DFT results

Compound	Theory	Remark	Result
β-Al1.25In0.25Ga0.5O3–β-Ga1.5Al0.5O3 heterointerface, coherently strained to (001)-oriented β-Ga2O3	a dielectric-dependent hybrid+SOC	this method failed a lab check: barrier for holes	valence band step from β-Ga1.5Al0.5O3 to β-Al1.25In0.25Ga0.5O3 -0.248 eV
β-Al1.25In0.5Ga0.25O3–β-Ga1.5Al0.5O3 heterointerface, coherently strained to (−201)-oriented β-Al1.25In0.5Ga0.25O3	a dielectric-dependent hybrid+SOC	this method failed a lab check: barrier for holes	valence band step from β-Ga1.5Al0.5O3 to β-Al1.25In0.5Ga0.25O3 0.039 eV